Simulation summary

1. MoPt2S6 [C2/m, #12]: optB88-vdW electronic density of states near the Fermi level (within about 0.2 eV) 0.316 states/eV per atom, spin polarization near the Fermi level 62.99 %, maximum local spin moment 1.331 Bohr magnetons